Calculated properties

We ran DFT (LDA) on Hg2Zn2S3Se (P3m1) and found that its ΔH_f is -0.52 eV/atom.
Experiment gives GeS (Pnma) a formation enthalpy of -17 kcal/mol, or -0.369 eV/atom (298 K). We ran DFT (r2SCAN) on germanium monosulfide (GeS) (F-43m, #216) and found that its ΔH_f is 0.16 eV/atom.
When GaAl2NSb2 (P3m1, #156) is calculated with PET-MAD-S 1.6 (machine-learned potential), the ΔH_f is 0.00 eV/atom.
When 6H-LiBa3Ru2O9 is calculated with DFT (PBE) (remark: not the ground state), the ΔH_f is -1.92 eV/atom.
When Eu6Ir6P17 (I-43m, #217) is calculated with PBE+U, the ΔH_f is -0.71 eV/atom.
Experiment gives InTe (I4/mcm) a formation enthalpy of -17.2 kcal/mol (298 K). We ran MACE-MPA-0+D3(BJ) (machine-learned potential) on indium monotelluride (InTe) (R3m, #160) and found that its ΔH_f is -0.27 eV/atom.
When CuGaSTe (Aem2) is calculated with PET-MAD-S 1.6 (machine-learned potential), the ΔH_f is -0.46 eV/atom.
Measurements on SiO2 (amorphous, vitreous) find a formation enthalpy of -903.49 kJ/mol (298 K). When high quartz (silica) is calculated with SCAN (remark: doubtful: it includes the strain energy of another functional's geometry), the ΔH_f is -3.08 eV/atom.
We ran DFT (LDA) on Si3C2Ge (P3m1) and found that its ΔH_f is 0.18 eV/atom.
When CuPt-type In0.5Al0.5P is calculated with SCAN (remark: doubtful: it includes the strain energy of another functional's geometry), the ΔH_f is -0.53 eV/atom.
When ZrP5 (Cmcm, #63) is calculated with PBE+D3(BJ), the ΔH_f is -0.50 eV/atom.
We ran MACE-MPA-0+D3(BJ) (machine-learned potential) on ordered Cd0.5Zn0.5Ga2O4 (F-43m, #216) and found that its ΔH_f is -1.92 eV/atom.